- SnGe₃ [R3̄m], Al-for-Ge substitution (site 3 of 3), 4.17% Al doping: DFT-HSE06 electronic density of states near the Fermi level (within about 0.4 eV) 0.102 states/eV per atom
- Co2Pt2Cu3 [C2/m]: EAM (force field) (remark: without LO-TO splitting) highest-frequency Γ mode without LO–TO splitting 269 cm^-1
- PbZnO2 [P4mm]: HSE06@PBE theoretical band gap 1.96 eV
- CuY₂Mg₂ [Ibam]: PET-OMat-S (machine-learned potential) (remark: without LO-TO splitting) highest-frequency Γ mode without LO–TO splitting 249 cm^-1
- NiGa2O4 [Imma], F substituting for O (next to 3 Ga and 1 Ni), 1 in 16: N12 (remark: not the ground state; doubtful: the moment doesn't fit the electron count, so bands are partly filled on this k-mesh) net spin magnetic moment per cell 7.194 μ_B, largest local magnetic moment (spin contribution) 1.429 μ_B
- Y2FeC4 [Ibam], neutral C vacancy (6-fold site), 28-atom cell: DFT-HSE06 electronic density of states near the Fermi level (within about 0.4 eV) 0.248 states/eV per atom
- Sc₂Ge [P4/nmm], (100) surface, 10.1 Å slab: DFT-HSE06 electron work function 3.24 eV
- OsBeSi [I4mm]: DFT-HSE06 (remark: doubtful: it includes the strain energy of another functional's geometry) enthalpy of formation -0.64 eV/atom
- Al₂NiTb [Cmcm], (001) surface, 6.8 Å slab: PBEsol+U+SOC electronic density of states near the Fermi level (within about 0.2 eV) 0.808 states/eV per atom, largest local magnetic moment (spin contribution) 5.932 μ_B, maximum on-site orbital magnetic moment (absolute value) 1.391 μ_B
- V4Fe5Al [P4/mmm]: DFT-PBEsol bulk elastic modulus 233 GPa
- Mg2CdHgTe4 [I-4], Bi substituting for Te, 1 in 16: PBEsol+D3 (remark: doubtful: it includes the strain energy of another functional's geometry) substitution energy E_sub 2.02 eV
- Pt₂ScY [Fm3̄m], (110) surface, 9.5 Å slab: r2SCAN+SOC electron work function 3.27 eV
- Ir₂RuW₃ [P4/mmm], (101) surface, 5.4 Å slab: vdW-DF-C09 electron work function 4.29 eV
- Al₇Ti [C2/m], neutral vacant Al site (site 4 of 4), 32-atom supercell, Al-rich conditions: SCAN+rVV10 (remark: doubtful: it includes the strain energy of another functional's geometry) formation energy E_f 1.83 eV
- CdZn₁₅S₁₀Te₆ [P3m1], large pair separation: r2SCAN+SOC (remark: doubtful: it includes the strain energy of another functional's geometry) defect–defect interaction energy (negative if attractive) -0.047 eV
- In₂Mg₂Ca₃, (001) slab, thickness ≈ 10 Å, indices referred to the ordered cell, Sr substituted for the outermost Ca: vdW-DF2 electron work function 2.80 eV
- HfTaSe2Te2 [Cm], sheet, 3 layers: DFT (LDA) electronic density of states near the Fermi level (within about 0.2 eV) 0.452 states/eV per atom
- MgLiCl₂Br [P2₁/m], (100) surface, 12.5 Å slab: DFT-HSE06 ionization energy 8.07 eV
- Y₃Mg₂Ca [P4/mmm]: PET-OMAD-S (machine-learned potential) (remark: without LO-TO splitting) highest-frequency Γ mode without LO–TO splitting 235 cm^-1
- Zr₃HfSb₂P₂ [P3m1], neutral vacant Hf site, simulation box of 32 atoms: rev-vdW-DF2 electronic density of states near the Fermi level (within about 0.4 eV) 0.466 states/eV per atom
- GaHg₂AgTe₄ [I4̄2m], Cu-for-Hg substitution, on 1 of 8 sublattice sites: r2SCAN+D4+SOC (remark: doubtful: it includes the strain energy of another functional's geometry) substitution energy E_sub 0.35 eV
- AgCdAlTe3 [Cm]: PET-OMat-S (machine-learned potential) mean atomic volume 33.1 Å^3/atom
- Ga2AlBAs4 [Cm]: DFT-PBEsol (remark: without LO-TO splitting) highest-frequency Γ mode without LO–TO splitting 600 cm^-1
- Cu₂K₂Si₃C [I4mm]: PET-OMAD-S (machine-learned potential) maximum zone-centre phonon frequency ω_max of the modelled cell 1201 cm^-1
- Ga₂Ag₂Se₃Te [C2]: DFT-r2SCAN a-axis length 12.71 Å, cell length b 6.048 Å, lattice parameter c 6.173 Å
- AlY₂ [Pnma], (001) surface, 4.7 Å slab: DFT-PBEsol electron work function 3.16 eV
- Pt₂TiS₂Se₄ [P3̄m1], Cl-for-Se substitution (site 1 of 2), on 1 of 16 sublattice sites: r2SCAN+D3(BJ) electronic density of states near the Fermi level (within about 0.4 eV) 0.367 states/eV per atom
- AuPd₃Te₈ [C2/m]: DFT-r2SCAN electronic density of states near the Fermi level (within about 0.4 eV) 0.488 states/eV per atom
- cubic BaF₂ [Fm3̄m], (110) surface, 8.7 Å slab: DFT-HSE06 specific surface energy 0.43 J m-2; vs expt.: BaF2 (fluorite, Fm-3m): surface energy = 0.28 J/m² (controlled cleavage)
- Ga₃CuBa [I4mm], neutral vacant Cu site, supercell size: 25 atoms, reference: pure elements: MACE-MPA-0 (machine-learned potential) formation energy E_f 0.75 eV
- ZnGaInO₄ [R3m], Ca-for-In substitution, on 1 of 4 sublattice sites: DFT-r2SCAN substitution energy E_sub -0.78 eV
- CuAgSr [P6̄m2], (112̄0) surface, 8.9 Å slab: DFT-HSE06 theoretical band gap 0.00 eV